With OFR2, we obtain for RbVBr$_3$ [P6$_3$/mmc] a magnetic moment of 0.6 μB/atom.
Calculations on HfV3In2C2 [P3m1] with HISS yield a density of states within about 0.2 eV of the Fermi level of 0.377 states/eV per atom.
Calculations on neutral interstitial cesium ($\mathrm{Cs_{i}}$) in CsLiCu$_2$Br$_4$ [I222] (supercell size: 32 atoms) with DFT-LDA yield a calculated widest gap near the Fermi level of 1.956 eV and a calculated gap between filled and empty levels of 0.000 eV.
With r2SCAN+D3(BJ), we obtain for a nanosheet of YHBrI [P$\bar{3}$m1] (2 layers thick) a hole mass (harmonic mean over directions) of 1.042 m_e.
With r2SCAN+SOC, we obtain for Pt$_2$ZnGe$_2$ [P$\bar{3}$m1] a density of states within about 0.2 eV of the Fermi level of 0.393 states/eV per atom.
Calculations on BaCuSe$_2$ [P4/nmm] with MS1 yield a density of states within about 0.2 eV of the Fermi level of 0.327 states/eV per atom.
With TM, we obtain for TiCo$_2$Al$_2$ [I4/mmm] a density of states within about 0.4 eV of the Fermi level of 0.894 states/eV per atom, a spin polarisation near the Fermi level of -30.70 % and a largest spin moment on one atom of 1.400 μB.
With rMS-RPBEl, we obtain for a neutral vacancy on the molybdenum sublattice (VMo) in MoFe$_4$Pt [F$\bar{4}$3m] (24-atom supercell, referenced to the pure elements) (remark: doubtful: it includes the strain energy of another functional's geometry) a formation energy of 2.9 eV.